With r2SCAN+U+rVV10, we obtain for β-K2SO4-type rubidium tetrachlorocobaltate a gap slope with pressure of -68.2 meV/GPa, a computed gap slope with log volume of 1.10 eV, a computed least direct gap slope with log volume of 1.00 eV, a log moment slope with log volume of 0.00 and a hydrostatic bulk modulus of 16.1 GPa. With r2SCAN+rVV10, we obtain for C10H8CdCl2I2N2 (P21/c) a gap slope with pressure of 15.8 meV/GPa, a computed gap slope with log volume of -0.14 eV, a computed least direct gap slope with log volume of 0.79 eV and a hydrostatic bulk modulus of 8.9 GPa. With DFT (r2SCAN), we obtain for rubidium dodecahydro-closo-dodecaborate (Rb2B12H12) (Fm-3) a gap slope with pressure of 147 meV/GPa, a computed gap slope with log volume of -1.77 eV, a computed least direct gap slope with log volume of -2.38 eV and a hydrostatic bulk modulus of 12.1 GPa. With r2SCAN+rVV10, we obtain for C6H11NO (C2/c) a gap slope with pressure of -86.8 meV/GPa, a computed gap slope with log volume of 0.98 eV, a computed least direct gap slope with log volume of 0.82 eV and a hydrostatic bulk modulus of 11.3 GPa. Calculations on C20H20CdN2O8 (P-1) with r2SCAN+rVV10 yield a gap slope with pressure of -7.9 meV/GPa, a computed gap slope with log volume of 0.14 eV, a computed least direct gap slope with log volume of 0.18 eV and a hydrostatic bulk modulus of 18.1 GPa. With r2SCAN+rVV10, we obtain for C6H6CoNO3P (P-1) a gap slope with pressure of -68.0 meV/GPa, a computed gap slope with log volume of 1.20 eV, a computed least direct gap slope with log volume of 1.10 eV, a log moment slope with log volume of 0.07 and a hydrostatic bulk modulus of 17.6 GPa. With DFT (r2SCAN), we obtain for GdCoH6 (R-3m) a gap slope with pressure of -13.7 meV/GPa, a computed gap slope with log volume of 1.15 eV, a log moment slope with log volume of 0.01 and a hydrostatic bulk modulus of 83.9 GPa. With DFT (r2SCAN), we obtain for Pr3ReO8 (P21/c) (remark: 4f levels left out) a gap slope with pressure of -12.3 meV/GPa, a computed gap slope with log volume of 1.69 eV, a computed least direct gap slope with log volume of 1.86 eV and a hydrostatic bulk modulus of 137 GPa. With r2SCAN+rVV10, we obtain for C2H6ONCl (P21/m) a gap slope with pressure of -23.4 meV/GPa, a computed gap slope with log volume of 0.33 eV and a hydrostatic bulk modulus of 14.1 GPa. With r2SCAN+rVV10, we obtain for Ba4OSe2S (Imma) a gap slope with pressure of -50.0 meV/GPa, a computed gap slope with log volume of 2.30 eV, a computed least direct gap slope with log volume of 2.30 eV and a hydrostatic bulk modulus of 46.0 GPa. With r2SCAN+rVV10, we obtain for C10H14CuIS2 (C2/m) a gap slope with pressure of -5.4 meV/GPa, a computed gap slope with log volume of 0.05 eV, a computed least direct gap slope with log volume of -0.03 eV and a hydrostatic bulk modulus of 9.8 GPa. With r2SCAN+U+rVV10, we obtain for Cs3FeBr5 (I4/mcm) a gap slope with pressure of -56.0 meV/GPa, a computed gap slope with log volume of 0.78 eV, a computed least direct gap slope with log volume of 0.75 eV, a log moment slope with log volume of 0.00 and a hydrostatic bulk modulus of 14.0 GPa. With DFT (r2SCAN), we obtain for palladium tetrafluoride (PdF4) (Fdd2) a gap slope with pressure of 7.4 meV/GPa, a computed gap slope with log volume of -0.25 eV, a computed least direct gap slope with log volume of -0.49 eV and a hydrostatic bulk modulus of 33.1 GPa. Calculations on Ba4Cu3SnO9 (Pm-3n) with DFT (r2SCAN) yield a gap slope with pressure of 8.2 meV/GPa, a computed gap slope with log volume of -1.00 eV, a computed least direct gap slope with log volume of -3.36 eV, a log moment slope with log volume of 0.21 and a hydrostatic bulk modulus of 123 GPa. With r2SCAN+rVV10, we obtain for YVSe4 (P-1) a gap slope with pressure of -50.3 meV/GPa, a computed gap slope with log volume of 0.96 eV, a computed least direct gap slope with log volume of 1.25 eV and a hydrostatic bulk modulus of 19.0 GPa. Calculations on C16H30Al2N2O2 (P-1) with r2SCAN+rVV10 yield a gap slope with pressure of -42.3 meV/GPa, a computed gap slope with log volume of 0.48 eV, a computed least direct gap slope with log volume of 0.52 eV and a hydrostatic bulk modulus of 11.4 GPa. Calculations on Ba3Yb2O5Te (P4/mmm) with DFT (r2SCAN) yield a gap slope with pressure of 64.8 meV/GPa, a computed gap slope with log volume of -4.38 eV, a computed least direct gap slope with log volume of -6.27 eV, a log moment slope with log volume of -0.09 and a hydrostatic bulk modulus of 67.7 GPa. Calculations on Ca5Sn2Sb (I4/mcm) with DFT (r2SCAN) yield a gap slope with pressure of 20.2 meV/GPa, a computed gap slope with log volume of -0.73 eV, a computed least direct gap slope with log volume of -0.73 eV, a log moment slope with log volume of 0.03 and a hydrostatic bulk modulus of 36.2 GPa. With r2SCAN+rVV10, we obtain for Ge3As2Te6 (R-3m) a gap slope with pressure of -69.3 meV/GPa, a computed gap slope with log volume of 2.68 eV, a computed least direct gap slope with log volume of 5.54 eV and a hydrostatic bulk modulus of 38.7 GPa. Calculations on AlCrSe3 (Cmc21) with r2SCAN+rVV10 yield a gap slope with pressure of -85.1 meV/GPa, a computed gap slope with log volume of 2.89 eV, a computed least direct gap slope with log volume of 3.06 eV, a log moment slope with log volume of 0.22 and a hydrostatic bulk modulus of 33.9 GPa. Calculations on Cu2MoSe4 (I-42m) with r2SCAN+rVV10 yield a gap slope with pressure of -75.2 meV/GPa, a computed gap slope with log volume of 1.91 eV, a computed least direct gap slope with log volume of 1.73 eV and a hydrostatic bulk modulus of 25.3 GPa. With DFT (r2SCAN), we obtain for ZrTiIr2Sb2 (Pm) a gap slope with pressure of 5.3 meV/GPa, a computed gap slope with log volume of -0.88 eV, a computed least direct gap slope with log volume of -0.87 eV and a hydrostatic bulk modulus of 166 GPa. With DFT (r2SCAN), we obtain for Li2BeCl4 (Pnma) a gap slope with pressure of 163 meV/GPa, a computed gap slope with log volume of -4.24 eV, a computed least direct gap slope with log volume of -4.24 eV and a hydrostatic bulk modulus of 26.0 GPa. Calculations on mercurous sulfate (Hg2SO4) (P2/c) with r2SCAN+rVV10 yield a gap slope with pressure of -6.8 meV/GPa, a computed gap slope with log volume of 0.30 eV, a computed least direct gap slope with log volume of -0.39 eV and a hydrostatic bulk modulus of 44.4 GPa.